DFT results

process e⁻ + Zn(GeH<sub>3</sub>)Cl → ZnCl⁻ + GeH<sub>3</sub> (DEA, gas phase); B2GP-PLYP-D3(BJ)//ωB97X-D3(BJ) (remark: not checked against measurements); thermochemical threshold energy at 0 K: 0.88 eV
amorphous In-Ga-Zn-O (In:Ga:Zn = 4:1:1), In atom (neighbours O at 2.12, 2.14, 2.15, 2.19 and 2.21 Å; H at 1.95 Å; nearest metal Ga at 3.09 Å; 1.95 Å from the defect) at an O vacancy holding one H (charge +1; as H on metal; the missing O was bonded to 3 In and 1 Ga; nearest metals In at 2.2 Å, In at 2.3 Å, Zn at 2.8 Å, In at 2.8 Å and Ga at 3.3 Å); r²SCAN (remark: not checked against measurements; a learned potential made the glass; without the cell's charged background, about 0.2 eV higher per unit of positive charge; with the core hole its sign may differ); initial-state In 1s binding-energy shift (relative to its element's mean in the defect-free film): 0.05 eV; initial-state In 1s binding-energy shift (relative to the same atom without the defect): 0.17 eV
a-MoO<sub>3</sub> with 4.1 OH/nm² (Mo native oxide model), reaction [C4H9O3P]H* + MoO2Cl2 → [C4H9O3P]MoO2Cl* + HCl at a full inhibitor layer of butylphosphonic acid (bound by BuPO3H2 + OH* → PC4H10O3* + H2O; 3.4 per nm²), less one molecule per cell,, 1.46 nm² surface unit cell; r2SCAN+rVV10 (remark: not checked against measurements; a structure isn't fully relaxed; one patch of a glass that a learned potential made; the reference layer relaxed to a lower form); reaction energy (from the separated reactants to the separated products): -0.17 eV
scission of chemisorbed RuO<sub>4</sub> into adsorbed RuO<sub>3</sub> and adsorbed O on CsCl-type RuSi(110) with Ru/Si termination; harmonic transition-state theory on r2SCAN+rVV10//rev-vdW-DF2 (remark: the same calculation in rev-vdW-DF2 missed its lab check on barriers; the surface itself rearranges; a reactant or product has no intact minimum); log10 of the forward rate constant in s⁻¹ (200 °C): 4.1; log10 of the forward rate constant in s⁻¹ (300 °C): 5.7; log10 of the forward rate constant in s⁻¹ (400 °C): 6.9; log10 of the reaction probability per collision from the gas (300 °C): 0.0
orthorhombic palladium monosilicide; r²SCAN (remark: not checked against measurements); product ρλ of resistivity and mean free path (constant mean free path, along a): 10.9 ×10⁻¹⁶ Ω m²; product ρλ of resistivity and mean free path (constant mean free path, along b): 15.3 ×10⁻¹⁶ Ω m²; product ρλ of resistivity and mean free path (constant mean free path, along c): 16.4 ×10⁻¹⁶ Ω m²; product ρλ of resistivity and mean free path (constant mean free path, averaged over directions): 13.8 ×10⁻¹⁶ Ω m²
clean (-111) facet of m-HfO<sub>2</sub>, reaction Hf* + 4 Htfac(g) → Hf vacancy holding 4 H + Hf(tfac)4(g) (tfac = trifluoroacetylacetonate) at a top Hf atom (originally bonded to 6 O), surface unit cell of 1.31 nm²; r2SCAN+rVV10 (remark: this method missed its lab check on which materials etch); overall reaction energy per atom removed: -2.84 eV
fcc Rh(322) with a flat, clean surface, primitive surface cell; r2SCAN + Boltzmann transport (remark: this method missed its lab check); diffuseness 1 - p of electron scattering (share of drift momentum lost, 0 if specular): 0.817; added resistivity times thickness per surface of a thick film (averaged over current directions): 4.46 μΩ cm nm; added resistivity times thickness per surface of a thick film (current along [01-1]): 3.95 μΩ cm nm; added resistivity times thickness per surface of a thick film (current along [4-3-3]): 4.97 μΩ cm nm; diffuseness 1 - p of electron scattering (share of drift momentum lost, 0 if specular) (before relaxation): 0.789; added resistivity times thickness per surface of a thick film (if it were fully diffuse): 5.46 μΩ cm nm
cubic Cu (copper) (#225), hop of a single Ag impurity into an adjacent Cu vacancy, 2.53 Å hop along (0, 0.5, 0.5) in fractional coordinates; PBEsol + a wind-force scattering model (remark: the same calculation in r2SCAN missed its lab check); electron-wind coefficient K, the wind's effective charge times the resistivity (negative if pushed along the electron flow) (current along the jump): -46 μΩ cm
low-density a-InGaZnO<sub>4</sub> model with ρ = 4.75 g·cm⁻³, O atom (bonded to 2 In and 1 Ga at 1.84 to 2.08 Å), non-defective cell, melt-quench realization 2; r²SCAN (remark: such values missed their lab check; a learned potential made the glass); quadrupole coupling C_Q of ¹⁷O: 4.74 MHz; field-gradient asymmetry η: 0.27
Cl-terminated Si<sub>0.5</sub>Ge<sub>0.5</sub>(100)-(2×1) (one Cl per dimer atom), reaction SiHCl3 → SiHCl2* + Cl* (opening one of the surface's Si-Ge bonds), 1.22 nm² surface unit cell; r2SCAN+rVV10 (remark: not checked against measurements; one random arrangement of the alloy); reaction energy (from the separated reactants to the adsorbed products): 1.30 eV
clean vicinal Si(001)-2×1 with rebonded SB steps, reaction SiHCl3(g) → SiCl3* + H* (dissociative adsorption) at two neighbouring rebonded atoms at a step's foot (bare Si and bare Si), surface cell area 4.73 nm²; transition-state theory on HSE06-D3(BJ)//r2SCAN+rVV10 (remark: r2SCAN+rVV10 missed its lab check on barriers; a structure isn't fully relaxed; the steps were kept buckled, though a level form with spins is lower in some methods); log10 of the rate constant of crossing the barrier in s⁻¹ (from the adsorbed state, 1000 °C): 11.7
amorphous In-Ga-Zn oxide (In:Ga:Zn = 1:1:4), Ga atom (with a share of the trapped electrons; neighbours O at 1.88, 1.90 and 1.92 Å; nearest metal In at 2.58 Å; 1.55 Å from the defect) at an O vacancy holding one H (charge -1; as H on metal; the missing O was bonded to 1 In and 3 Zn; nearest metals Ga at 1.5 Å, In at 1.8 Å, Zn at 2.5 Å, Zn at 2.6 Å and Zn at 3.3 Å); HSE06 on r2SCAN geometries (remark: such values missed their lab check; a learned potential made the glass; metals trap two of the electrons, and in HSE06 such forms are almost never as stable as charge +1); quadrupole coupling C_Q of ⁷¹Ga: -22.7 MHz; field-gradient asymmetry η: 0.72